DFT results

Compound	Space group	Functional	Result
Ni₂₁Sn₂P₆	Fm3̄m, #225	r²SCAN	avg. Bader vol. (Ni) 10.9 Å3; avg. Bader vol. (Sn) 16.9 Å3; avg. Bader vol. (P) 11.9 Å3
ZrTi₂Mn₉	C2/m, #12	r²SCAN	magnitude of CQ(Ti) 7.36 MHz; frequency of the uppermost Ti NQR line 1.56 MHz
SrLaIr4Ge4	P4/mmm	r²SCAN	per-atom electron population of the occupied La(5d) states 2.1; occupied La 5d band center relative to the Fermi level -3.22 eV; per-atom electron population of the occupied La(4f) states 0.2; occupied La 4f band center relative to the Fermi level -2.33 eV; per-atom electron population of the occupied Ir(5d) states 8.1; occupied Ir 5d band center relative to the Fermi level -3.31 eV
KGe₂N₃	Cmc2₁, #36	r²SCAN	energy separation between the two highest valence bands 0.35 eV
ZrIrAl	Pnma	r²SCAN	electric field gradient (EFG) Vzz at zirconium nuclei 4.94 ×10²¹ V/m²; zirconium electric field gradient (EFG) asymmetry parameter 0.11; magnitude of CQ(Zr) 21.0 MHz; frequency of the uppermost Zr NQR line 6.29 MHz; electric field gradient (EFG) Vzz at aluminum nuclei -1.40 ×10²¹ V/m²; aluminum electric field gradient (EFG) asymmetry parameter 0.59
TiHg₂Cd	P4/mmm, #123	r²SCAN	ε1 at 633 nm 4.0; ε″(633 nm) 15
K₄SrSi₃O₉	Ama2, #40	r²SCAN	hole effective mass along the a axis 20 m_0
Sr3MgAl8	R3m	r²SCAN	K0 54 GPa
SrTc₂O₈	R3̄, #148	r²SCAN	E_f -1.97 eV atom⁻¹
Ba₂SrIn	P4mm, #99	r²SCAN	per-atom electron population of the occupied Ba(5p) states 6.0; occupied Ba 5p band center relative to the Fermi level -14.64 eV; per-atom electron population of the occupied In(5s) states 1.7; occupied In 5s band center relative to the Fermi level -5.07 eV; per-atom electron population of the occupied In(5p) states 3.0; occupied In 5p band center relative to the Fermi level -1.04 eV
Ti₆CoNi₂	Amm2, #38	r²SCAN	3d-projected local density of states at the Fermi level per eV per titanium atom 0.68; 3d-projected local density of states at the Fermi level per eV per cobalt atom 0.35; 3d-projected local density of states at the Fermi level per eV per nickel atom 0.20
Rb₂SrGeBr₆	P2₁/c, #14	r²SCAN+rVV10	avg. Bader vol. (Rb) 29.0 Å3; avg. Bader vol. (Sr) 19.2 Å3; avg. Bader vol. (Ge) 17.5 Å3; avg. Bader vol. (Br) 41.8 Å3